DFT results

| Crystal | Functional | Remark | Optical dielectric constant | Static dielectric constant ε_0 |
|---|---|---|---|---|
| amorphous Ga-In-Ge-Sn-O (cation ratio Ga:In:Ge:Sn = 41:31:15:13) | r2SCAN+rVV10 | a learned potential made the glass | 3.95 | 14.6 |
| amorphous Si-Ba-B-O (cation ratio Si:Ba:B = 76:17:7) | r2SCAN+rVV10 | a learned potential made the glass | 2.34 | 5.76 |
| amorphous Zn-Ge-O (cation ratio Zn:Ge = 72:28) | r2SCAN+rVV10 | a learned potential made the glass | 3.69 | 11.0 |
| amorphous Ge22Sb22Te32Se24 | r2SCAN+rVV10 | a learned potential made the glass | 14.7 | 31.8 |
| amorphous BaTiO3 | r2SCAN+rVV10 | a learned potential made the glass | 3.68 | 15.7 |
| amorphous Al45Sr33Hf22 oxide | r2SCAN+rVV10 | a learned potential made the glass | 3.12 | 11.5 |
| amorphous Hf-Al-Zr-Si-O (cation ratio Hf:Al:Zr:Si = 46:25:17:12) | r2SCAN+rVV10 | a learned potential made the glass | 3.87 | 16.2 |
| amorphous Se-As-Ga-Ge (23 at.% As, 23 at.% Ga and 21 at.% Ge, balance Se) | r2SCAN+rVV10 | a learned potential made the glass | 12.0 | 17.3 |
| amorphous Si33.7Al7.4O19.4N39.4 | r2SCAN+rVV10 | a learned potential made the glass | 3.56 | 7.80 |
| amorphous Ta-La-O (cation ratio Ta:La = 77:23) | r2SCAN+rVV10 | a learned potential made the glass | 4.13 | 20.9 |
| amorphous B29Ca17O41N13 | r2SCAN+rVV10 | a learned potential made the glass | 2.96 | 9.23 |
| amorphous B0.544N0.456:H (32 at.% H, density 2.618 g/cm³) | r2SCAN+rVV10 | a learned potential made the glass; the glass is under strong stress | 4.79 | 7.86 |
| amorphous Ta-Al-Ge-O (cation ratio Ta:Al:Ge = 51:26:23) | r2SCAN+rVV10 | a learned potential made the glass | 3.53 | 11.8 |
| amorphous Zn-Ga-Si-O (cation ratio Zn:Ga:Si = 63:22:15) | r2SCAN+rVV10 | a learned potential made the glass | 3.48 | 10.8 |
| amorphous Hf-Al-Ti-O (cation ratio Hf:Al:Ti = 51:34:15) | r2SCAN+rVV10 | a learned potential made the glass | 4.11 | 18.3 |
| amorphous Ge35Ga18Te26Se21 | r2SCAN+rVV10 | a learned potential made the glass | 13.1 | 21.4 |
| amorphous Hf21.6Al16.3O50.9N11.2 | r2SCAN+rVV10 | a learned potential made the glass | 4.19 | 16.3 |
| amorphous Si30.1Ca7.1O54N8.8 | r2SCAN+rVV10 | a learned potential made the glass | 2.56 | 6.21 |
| amorphous Sb24As17Se51Te8 | r2SCAN+rVV10 | a learned potential made the glass | 10.2 | 23.1 |
| amorphous Al28.6B14.1O43.5N13.7 | r2SCAN+rVV10 | a learned potential made the glass | 2.96 | 7.64 |
| amorphous Y-Si-Lu-Hf-O (cation ratio Y:Si:Lu:Hf = 41:22:21:16) | r2SCAN+rVV10 | a learned potential made the glass | 3.55 | 14.4 |
| amorphous Hf76Al18La6 oxynitride with 24% N | r2SCAN+rVV10 | a learned potential made the glass | 4.82 | 20.4 |
| amorphous Ta-Ti-W-O (cation ratio Ta:Ti:W = 48:26:26) | r2SCAN+rVV10 | a learned potential made the glass | 4.28 | 20.2 |
| amorphous Si-Ba-O (cation ratio Si:Ba = 67:33) | r2SCAN+rVV10 | a learned potential made the glass | 2.67 | 8.89 |
| amorphous Hf-Y-La-O (cation ratio Hf:Y:La = 76:18:6) | r2SCAN+rVV10 | a learned potential made the glass | 4.35 | 22.2 |
| amorphous Ge-As-Se (33 at.% As and 32 at.% Se, balance Ge) | r2SCAN+rVV10 | a learned potential made the glass | 12.2 | 20.0 |
| amorphous Si25Se75 | r2SCAN+rVV10 | a learned potential made the glass | 5.03 | 6.20 |
| amorphous Ta-Al-Hf-O (cation ratio Ta:Al:Hf = 48:27:25) | r2SCAN+rVV10 | a learned potential made the glass | 3.93 | 15.7 |
| amorphous Ba50Hf27Ta23 oxide | r2SCAN+rVV10 | a learned potential made the glass | 3.55 | 14.7 |
| amorphous Ti-Nb-O (cation ratio Ti:Nb = 71:29) | r2SCAN+rVV10 | a learned potential made the glass | 5.34 | 30.9 |
| amorphous Ge-S-As (35 at.% S and 25 at.% As, balance Ge) | r2SCAN+rVV10 | a learned potential made the glass | 10.8 | 16.7 |
| amorphous (Ta0.59Nb0.41)2O5 | r2SCAN+rVV10 | a learned potential made the glass | 4.27 | 23.0 |